monoclinic HfO2 (P21/c), Ti on Hf's site next to a vacancy of Hf by PBE0 (remark: Ti_Hf–v_Hf(-4) may not be converged; Ti_Hf–v_Hf can rearrange into a lower defect; v_Hf(-4) may not be converged) → binding energy (positive if they attract) (Ti_Hf(0) + v_Hf(-4) → Ti_Hf–v_Hf(-4)) 0.67 eV